Simulation summary

We ran r²SCAN on sinoite (disilicon dinitride oxide) and found that its computed band gap is 5.61 eV.
We ran r²SCAN on Sr2VO4F (space group P21/c, no. 14) and found that its computed band gap is 4.41 eV.
When WCuSi (space group Cmcm, no. 63) is calculated with r²SCAN, the computed band gap is 0.00 eV.
When NaAgSiF6 (space group P321, no. 150) is calculated with r²SCAN, the computed band gap is 3.51 eV.
We ran HSE on Ca3CoO4 (space group Pmmm, no. 47) and found that its computed band gap is 2.87 eV.
When Ni2Sb2Te5 (space group P-6m2, no. 187) is calculated with r²SCAN+rVV10, the computed band gap is 0.00 eV.
When AlTaSiO6 (space group I41md, no. 109) is calculated with HSE, the computed band gap is 3.90 eV.
When ScAl(OH)2F4 (space group Imma) is calculated with GW (G0W0 from r²SCAN), the computed band gap is 10.12 eV.
We ran r²SCAN+U on InGaV2O6 (space group C2/m) and found that its computed band gap is 0.47 eV.
We ran HSE on CaB2H8 (space group Pmna, no. 53) and found that its computed band gap is 1.57 eV.
We ran r²SCAN on Cu2SnO5 (space group C2/c, no. 15) and found that its computed band gap is 0.83 eV.
When Li3Cd8VS12 (space group P-4, no. 81) is calculated with r²SCAN, the computed band gap is 0.72 eV.
When Pb3CdTeSe3 (space group Pm-3m) is calculated with HSE06 with spin-orbit coupling, the computed band gap is 0.00 eV.
We ran r²SCAN+rVV10 on Si2CO2 (space group P21) and found that its computed band gap is 2.38 eV.
When Rb3KAl4F16 (space group P-4, no. 81) is calculated with r²SCAN, the computed band gap is 7.97 eV.
We ran HSE on NaSbBrF3 (space group R32) and found that its computed band gap is 4.70 eV.
When Cu3FeSc2Rh2O9 (space group P-6m2) is calculated with r²SCAN+U, the computed band gap is 0.89 eV.
We ran r²SCAN on Rb2K2ZrPo4 (space group Pnma) and found that its computed band gap is 2.08 eV.
When Cs2Mn4BeP4 (space group P-4m2, no. 115) is calculated with HSE, the computed band gap is 0.00 eV.
We ran r²SCAN+rVV10 on arsenic monofluoride (space group P21, no. 4) and found that its computed band gap is 0.57 eV.
When BaMgO2 (space group C2/c) (no spin) is calculated with r²SCAN, the computed band gap is 2.91 eV.
When GaO (space group Pbca) is calculated with r²SCAN+rVV10, the computed band gap is 2.47 eV.
When barium zirconium selenide (space group Pnma, no. 62) is calculated with DD-RSH-CAM with spin-orbit coupling, the computed band gap is 1.05 eV.
When NaCrP2S6 (space group P21/c, no. 14) is calculated with HSE, the computed band gap is 2.86 eV.
When SrO2 (space group Immm) is calculated with DD-RSH-CAM with spin-orbit coupling, the computed band gap is 6.80 eV.
When NbVO5 (space group Pmn21, no. 31) is calculated with r²SCAN, the computed band gap is 2.12 eV.
When Li4Be3O5 (space group Imm2, no. 44) is calculated with HSE, the computed band gap is 7.68 eV.
When CaBi2O6 (space group P-31m, no. 162) is calculated with r²SCAN, the computed band gap is 1.59 eV.
We ran HSE on Sr2YbRuO6 (space group P21/c, no. 14) and found that its computed band gap is 2.34 eV.
We ran r²SCAN on LiCd3Co4Mn8S16 (space group P-4m2, no. 115) and found that its computed band gap is 0.00 eV.
When Ba2MnAlN3 (space group P-1, no. 2) is calculated with r²SCAN, the computed band gap is 1.22 eV.
Measurements on AgInS2 (I-42d) find a band gap of 1.87 eV (chalcopyrite, 300 K). When chalcopyrite AgInS2 (space group I-42d) is calculated with r²SCAN+rVV10, the computed band gap is 0.79 eV.